Formula	Space group	Case	Theory	Remark	Result
rhombohedral Na1 Rh1 Te2	#166	-	r²SCAN	doubtful	mean electronic relative permittivity 15.45; long-wavelength refractive index (mean over directions) 3.931
YAlOSe2	P4/nmm	-	TASK	-	hole mass (harmonic mean over directions) 0.546 m_e
rhombohedral In1 S6 Sb2 Sc1	#160	-	r²SCAN+rVV10	-	lowest optical phonon at the zone centre (negative if imaginary) 19.71 cm⁻¹
trigonal Hf1 Nb1 Te6 Zr1	#156	-0.8% biaxial strain parallel to (0001)	LDA	-	density of states within about 0.2 eV of the Fermi level 0.494 states/eV per atom